With r2SCAN, we obtain for the (010) surface of Sr6S5Se [C2/m] (6.4 Å film) a calculated bandgap energy of 1.7 eV.
Calculations on Pt substituting for Ni in TaNbNi [Fmmm] (1 in 12) with BEEF-vdW yield a density of states within about 0.4 eV of the Fermi energy of 1.015 states/eV per atom.
Calculations on rhombohedral Ag1 Mn1 Se2 [R3m] with PET-OMat-S (machine-learned potential) (remark: not the ground state) yield an arithmetic mean of the Voigt and Reuss shear moduli of 12.15 GPa, a modulus of elasticity (Hill average) of 34.04 GPa, a single-crystal elastic constant C11 of 69.89 GPa, a single-crystal elastic constant C12 of 41.24 GPa, a single-crystal elastic constant C13 of 50.57 GPa and a single-crystal elastic constant C33 of 112.5 GPa.
Calculations on orthorhombic ordered ScTe₀.₃₇₅Se₀.₆₂₅ [Imm2] with r2SCAN yield a mean atomic volume of 22 A^3/atom.
With optB86b-vdW, we obtain for a neutral silver vacancy (VAg) in trigonal Ag1 Ni2 Te3 [P3̄m1] (36-atom host supercell, chemical potentials taken from the elemental phases) (remark: doubtful: it includes the strain energy of another functional's geometry) an E_f of 0.5 eV.
With r2SCAN, we obtain for the (110) tetragonal As1 Nb2 Ta1 surface [I4̄] (14.5 Å thick film) a mean nearest-neighbour distance of 2.624 Å, a slab thickness d between the centres of the outermost atoms of 12.86 Å and a smallest interatomic separation of 2.575 Å.
With PBEsol, we obtain for NbMo3N4 [P3m1] a density of states within about 0.4 eV of the Fermi energy of 0.361 states/eV per atom.
With BLYP, we obtain for an iridium substitutional on silicon (IrSi) in ε-FeSi (12.5% Ir substitution) (remark: doubtful: the moment doesn't fit the electron count, so bands are partly filled on this k-mesh) a net μ_spin per cell of 10.43 Bohr magnetons and a highest spin magnetic moment among all atomic sites of 1.992 Bohr magnetons.
With LDA, we obtain for a tantalum substitutional on copper (TaCu) in cubic B1 C4 Cu1 N4 [P4̄3m] (sublattice concentration 1/4) (remark: doubtful: it includes the strain energy of another functional's geometry) an energy of substitution of 0.9 eV.
With MS-PBEl, we obtain for a tin substitutional on indium (SnIn) (site 1 of 2) in triclinic Al4 In2 N3 P3 [P1] (sublattice concentration 1/4) (remark: doubtful: it includes the strain energy of another functional's geometry) an energy of substitution of 0.5 eV.
Calculations on the (010) orthorhombic Co5 Fe1 Ni12 surface [Cmmm] (10.5 Å thick film) with r2SCAN+rVV10 yield a density of states within about 0.2 eV of the Fermi energy of 0.845 states/eV per atom, a near-EF spin polarization of -73.21 % and a highest spin magnetic moment among all atomic sites of 3.028 Bohr magnetons.
With r2SCAN, we obtain for orthorhombic Al1 In1 O3 [Pnma] a mean atomic volume of 10 A^3/atom.
With HISS, we obtain for the (010) monoclinic Ga2 S1 Se1 Te1 surface [Cm] (7.8 Å thick film) a CBM depth below vacuum of 3.6 eV.
Calculations on a tin substitutional on aluminum (SnAl) (next to 2 As and 2 P) in monoclinic Al2 As3 Ga4 P3 [Pm] (sublattice concentration 1/4) with PBEsol yield an energy of substitution of 1.8 eV.
With PET-OMat-S+D3(BJ) (machine-learned potential), we obtain for a lead substitutional on silicon (PbSi) (next to 4 Si) in tetragonal ordered Si₀.₅Sn₀.₅ [I4̄] (sublattice concentration 1/15) an energy of substitution of 0.9 eV.
Calculations on trigonal C3 Si2 Ta1 [P3m1] with r2SCAN yield a cell parameter a of 2.825 Å, a lattice parameter c of 9.547 Å, a density of 6.872 g cm⁻³, a mean nearest-neighbour distance of 1.846 Å and a smallest interatomic separation of 1.500 Å.
Calculations on the (101) tetragonal Ag1 Al3 Fe2 surface [P4/mmm] (10.9 Å thick film) with PBEsol+DMFT yield a calculated bandgap energy of 0.0 eV.
With r2SCAN, we obtain for a gallium substitutional on aluminum (GaAl) (site 4 of 5) in tetragonal Ag1 Al7 La2 [P4mm] (sublattice concentration 1/28) an energy of substitution of -0.2 eV.
With PBEsol, we obtain for tetragonal Cr1 Si2 Ti2 [P4/mbm] a mean atomic volume of 14 A^3/atom.
With PET-MAD-S 1.6 (machine-learned potential), we obtain for a neutral sulfur vacancy (VS) in tetragonal S1 Sn1 Te1 [I4₁md] (24-atom host supercell, chemical potentials taken from the elemental phases) (remark: doubtful: the cells may differ in a second way, such as a distortion that only some of them made, so their differences needn't come from the stated change) an E_f of 1.5 eV.
Calculations on a neutral hydrogen interstitial (Hᵢ) in monoclinic Ge1 O4 Ti1 [Cm] (36 atoms per supercell) with PBEsol0 yield a calculated max. energy gap near EF of 3.838 eV, a calculated electronic gap between occupied and empty levels of 1.081 eV, a net μ_spin per cell of 1 Bohr magnetons and a highest spin magnetic moment among all atomic sites of 0.388 Bohr magnetons.
Calculations on tetragonal Sb1 Sc2 Te1 [P4/mmm] with PBEsol yield a calculated bandgap energy of 0.0 eV.
With PET-OMAD-S (machine-learned potential), we obtain for monoclinic Cd1 Hg1 Pb2 Se8 Sn4 [P2/m] (remark: doubtful: the cell and its end members may not have kept one structure) a PbCdSn₂Se₄–PbHgSn₂Se₄ mixing energy (Cccm endmembers as reference) of -0.885 meV atom⁻¹.
With LDA, we obtain for a silicon substitutional on phosphorus (SiP) (site 1 of 3) in monoclinic As2 In8 P3 Sb3 [Cm] (sublattice concentration 1/9) a calculated electronic gap between occupied and empty levels of 0.000 eV.